When NiRuAs (P4/nmm) is calculated with DFT (PBE), the net moment is 0.26 μB/atom.

When B4LuMn (Cmmm) is calculated with r2SCAN meta-GGA, the net moment is 0.00 μB/atom.

When Li2FeO3 (P21/c) is calculated with r2SCAN+U, the net moment is 0.00 μB/atom.

We ran r2SCAN+rVV10 on InPr2Sb4 (P-4m2) (remark: 4f moments left out) and found that its net moment is 0.00 μB/atom.

When AuFSrTe (P4/nmm) is calculated with r2SCAN meta-GGA, the net moment is 0.00 μB/atom.

When BiLi3 (I4/m) is calculated with DFT (PBE), the net moment is 0.00 μB/atom.

When Cs2F6LaNa (Fm-3m) is calculated with DFT (PBE), the net moment is 0.00 μB/atom.

We ran PBE0 on F5RbSi (Ima2) and found that its net moment is 0.00 μB/atom.